{"formula": "Li8Sr8Mg2Ga8Al13SiN31", "sg": "P1", "xc": "r²SCAN", "density ρ [g cm⁻³]": 4.26, "energy relative to competing phases [meV/atom]": 30, "cohesive energy (E_coh) [eV/atom]": 4.65}
{"formula": "Sr7Pd8AuF48", "sg": "No. 2", "xc": "r²SCAN", "mean atomic volume [Å³/atom]": 15}
{"formula": "Zr3C2", "sg": "No. 166", "xc": "r2SCAN+rVV10", "ΔEf [eV/atom]": -0.8}
{"formula": "LaSc7In8F48", "sg": "No. 148", "xc": "r2SCAN0", "mean atomic volume [Å³/atom]": 16}